{"formula": "U2Ni3Al", "sg": "P63/mmc", "xc": "SevenNet-0 (machine-learned potential)", "formation energy per atom [eV per atom]": -0.33}
{"formula": "Ti2CoNi2Si4", "sg": "P3m1", "xc": "BEEF-vdW", "remark": "doubtful: it includes the strain energy of another functional's geometry", "formation energy per atom [eV per atom]": -0.53}
{"formula": "HfTiSnSe2S4", "sg": "Cm", "xc": "rev-vdW-DF2", "formation energy per atom [eV per atom]": -1.11}
{"formula": "YBi3Mo4N12", "sg": "C2", "xc": "WC", "remark": "doubtful: it includes the strain energy of another functional's geometry", "formation energy per atom [eV per atom]": -0.21}
{"formula": "Ca2Mg2CuSe5", "sg": "Imm2", "xc": "DFT (LDA)", "remark": "doubtful: it includes the strain energy of another functional's geometry", "formation energy per atom [eV per atom]": -1.25}
{"formula": "Sc3Al2As3Se3", "sg": "Pmm2", "xc": "DFT-PBEsol", "formation energy per atom [eV per atom]": -0.85}
{"formula": "ScPt2Ge", "sg": "Cmcm", "xc": "rSCAN", "remark": "doubtful: it includes the strain energy of another functional's geometry", "formation energy per atom [eV per atom]": -1.05}
{"formula": "CaIn2Te3S", "sg": "C2", "xc": "PET-MAD-S 1.6+D3(BJ) (machine-learned potential)", "formation energy per atom [eV per atom]": -0.88}